ωB97X-D3(BJ) gives gaseous MnCl(CO)5 (name: pentacarbonylchloromanganese) a maximum C-Mn-Cl angle of 180 °.